Calculated properties

We ran r2SCAN on r2SCAN+rVV10 geometries on a surface Pt atom (bonded to 9 Pt, and to O of the adsorbate; 0.1 Å above the adsorbate-free surface's top heavy atom) beside intact adsorbed MoO2Cl2 on bare Pt(111) slab (coverage = 0.94/nm2) (remark: partly dissociated, with a bond stretched by over 18%) and found that its ground-state QTAIM charge of Pt is 0.16 e and its Bader charge on core-ionised Pt, counting the hole's positive charge is 0.18 e.

When vacancy-assisted platinum migration in iridium monosilicide (IrSi) (Pnma) (replacing silicon, paired with a silicon vacancy, b the shortest and c the longest axis) is calculated with r2SCAN, the Q_Bader(Pt), lowest-energy state is -0.39 e, the local magnetic moment on Pt in the most stable configuration is 0 μB, the defect-induced volume change upon relaxation, lowest-energy state is 0.8 Å³, the nearest platinum-silicon separation in the lowest-energy state is 2.49 angstrom and the nearest platinum-iridium separation in the lowest-energy state is 2.58 angstrom.

We ran r2SCAN on Pt migration by the interstitial mechanism in Mo3Si (Pm-3n) and found that its Q_Bader(Pt), lowest-energy state is -2.15 e, its local magnetic moment on Pt in the most stable configuration is 0 μB, its defect-induced volume change upon relaxation, lowest-energy state is 25.1 Å³, its nearest platinum-silicon separation in the lowest-energy state is 2.14 angstrom and its nearest platinum-molybdenum separation in the lowest-energy state is 2.50 angstrom.

When migration of the platinum interstitial in tungsten hemicarbide (W2C) (P-31m) is calculated with r2SCAN, the Q_Bader(Pt), lowest-energy state is -0.56 e, the local magnetic moment on Pt in the most stable configuration is 0 μB, the defect-induced volume change upon relaxation, lowest-energy state is 15.8 Å³, the nearest platinum-carbon separation in the lowest-energy state is 2.16 angstrom and the nearest platinum-tungsten separation in the lowest-energy state is 2.53 angstrom.

We ran r2SCAN on an extra Pt atom in amorphous Ru37Ta37N26 (relaxed from the largest voids, mean over sites) (remark: a learned potential made the glass) and found that its Bader charge of Pt at the saddle point of the lowest-barrier hop is -1.13 e, its QTAIM atomic volume of Pt at the saddle point of the hop with the smallest migration barrier is 21.0 Å³, its magnetic moment on Pt at the transition state for the lowest-energy-barrier hop is 0 μB and its d_min(Pt–X), X = any atom, at the lowest-energy-barrier saddle point is 2.36 angstrom.

When vacancy-assisted platinum migration in molybdenum mononitride (MoN) (Pnma) (replacing molybdenum, paired with a molybdenum vacancy, with b < c < a) is calculated with r2SCAN (remark: a structure wasn't relaxed in its final electronic state), the q_Bader(Pt) at the transition state is 0.51 e, the Pt magnetic moment at the saddle point is 0.02 μB, the saddle-point relaxation volume is 1.3 Å³, the d_min(Pt-N) at the TS is 2.11 angstrom and the d_min(Pt-Mo) at the TS is 2.69 angstrom.

When a single Pt adatom on suspended single-layer 1H-MoS2 containing one S vacancy in its upper face, at 4% biaxial tension (adsorbed from above) is calculated with r2SCAN+rVV10, the Bader charge on the Pt atom is -0.43 e, the Hirshfeld-partitioned spin magnetization on Pt is 0.00 μB, the net spin moment is 0.0 μB and the shortest Pt–Mo interatomic distance is 2.62 angstrom.

When an added Pt atom in tantalum(III) nitride (TaN) (P-62m) (having replaced one N by kick-out, that N pushed off its site) is calculated with r2SCAN, the Bader charge on Pt is -1.21 e, the local magnetic moment on Pt is 0 μB, the V_rel is 22.0 Å³, the d_min(Pt-N) is 2.15 angstrom and the d_min(Pt-Ta) is 2.35 angstrom.